DFT results

We ran SevenNet-l3i5 (machine-learned potential) on trigonal O2SnZn (P3m1) and found that its formation energy is -1.15 eV atom⁻¹.